Simulation summary

1. Mg2Mn3O8 (space group C2/m): r²SCAN+U and HSE06 electronic part of the relative permittivity (ε_el) 5.02, lattice contribution to the static dielectric constant 7.68, refr. index 2.24, birefringence magnitude 0.504, sub-bandgap reflectance 0.146, electronic polarizability 18.0 Å³ per formula unit
2. BiF5Sn (space group C2/c): DFT-HSE06 electronic part of the relative permittivity (ε_el) 2.79, refr. index 1.67, birefringence magnitude 0.079, sub-bandgap reflectance 0.063, electronic polarizability 12.5 Å³ per formula unit
3. Na5Tm4Si4O16F (space group I-4): DFT-r2SCAN electronic part of the relative permittivity (ε_el) 2.95, lattice contribution to the static dielectric constant 8.39, refr. index 1.72, birefringence magnitude 0.014, sub-bandgap reflectance 0.070, electronic polarizability 32.7 Å³ per formula unit
4. GeO6PdTe (space group P-31c): DFT-HSE06 electronic part of the relative permittivity (ε_el) 4.47, refr. index 2.11, birefringence magnitude 0.060, sub-bandgap reflectance 0.128, electronic polarizability 13.2 Å³ per formula unit
5. BaMgTe2 (space group Pnma): r²SCAN and r²SCAN+rVV10 electronic part of the relative permittivity (ε_el) 6.18, lattice contribution to the static dielectric constant 13.1, refr. index 2.49, birefringence magnitude 0.080, sub-bandgap reflectance 0.182, electronic polarizability 21.0 Å³ per formula unit
6. BaCo2O8P2 (space group P21/c): r²SCAN+U and HSE06 electronic part of the relative permittivity (ε_el) 2.71, lattice contribution to the static dielectric constant 5.39, refr. index 1.65, birefringence magnitude 0.038, sub-bandgap reflectance 0.060, electronic polarizability 16.2 Å³ per formula unit
7. O8Sc2V3 (space group P-1): DFT-HSE06 electronic part of the relative permittivity (ε_el) 6.78, refr. index 2.60, birefringence magnitude 1.190, sub-bandgap reflectance 0.198, electronic polarizability 22.3 Å³ per formula unit
8. apatite-type Ba5FMn3O12: r²SCAN+U and HSE06 electronic part of the relative permittivity (ε_el) 3.31, lattice contribution to the static dielectric constant 8.19, refr. index 1.82, birefringence magnitude 0.017, sub-bandgap reflectance 0.084, electronic polarizability 38.1 Å³ per formula unit